Calculated properties

Compound, Case, Theory, Remark, Total electron-impact ionization cross section at 70 eV [Å²], Total electron-impact ionization cross section at 100 eV [Å²], Total electron-impact ionization cross section at 200 eV [Å²], Total electron-impact ionization cross section at 500 eV [Å²], Total electron-impact ionization cross section at 1000 eV [Å²]
gaseous ScH(OiPr)2, name: hydridodiisopropoxoscandium, binary-encounter-Bethe (BEB) theory on Hartree-Fock orbitals with an ωB97M-V threshold, not checked against measurements, 22.2, 21.9, 17.8, 10.6, 6.46
gaseous ReOBr, name: bromooxorhenium, binary-encounter-Bethe (BEB) theory on G0W0 levels//ωB97X-D3(BJ), not checked against measurements, 11.3, 10.9, 8.61, 5.06, 3.07
gaseous MoCl2, name: molybdenum dichloride, binary-encounter-Bethe (BEB) theory on G0W0 levels//ωB97X-D3(BJ), not checked against measurements, 12.7, 12.2, 9.41, 5.42, 3.26
gaseous ScH(vinyl)2, name: hydridodivinylscandium, binary-encounter-Bethe (BEB) theory on G0W0 levels//ωB97X-D3(BJ), not checked against measurements, 15.2, 14.5, 11.3, 6.57, 3.97
gaseous MoMeF3, name: trifluoro(methyl)molybdenum, binary-encounter-Bethe (BEB) theory on G0W0 levels//ωB97X-D3(BJ), not checked against measurements, 11.0, 11.4, 9.89, 6.28, 3.93
gaseous GaH(OEt), name: ethoxohydridogallium, binary-encounter-Bethe (BEB) theory on G0W0 levels//ωB97X-D3(BJ), not checked against measurements, 11.4, 11.2, 9.19, 5.68, 3.56
gaseous TeCl3, name: tellurium trichloride, binary-encounter-Bethe (BEB) theory on G0W0 levels//ωB97X-D3(BJ), not checked against measurements, 15.4, 14.5, 10.9, 6.12, 3.64
gaseous Ge(CF3), name: (trifluoromethyl)germanium, binary-encounter-Bethe (BEB) theory on G0W0 levels//ωB97X-D3(BJ), not checked against measurements, 8.35, 8.49, 7.27, 4.59, 2.87
gaseous In(NH2), name: amidoindium, binary-encounter-Bethe (BEB) theory on G0W0 levels//ωB97X-D3(BJ), not checked against measurements, 7.84, 7.63, 6.22, 3.81, 2.36
gaseous SnHF, name: fluorohydridotin, binary-encounter-Bethe (BEB) theory on G0W0 levels//ωB97X-D3(BJ), not checked against measurements, 5.61, 5.42, 4.31, 2.56, 1.56
gaseous Ti(OMe)4(AsH3), name: (arsine)tetramethoxotitanium, binary-encounter-Bethe (BEB) theory on G0W0 levels//ωB97X-D3(BJ), not checked against measurements, 29.0, 28.5, 23.0, 13.7, 8.37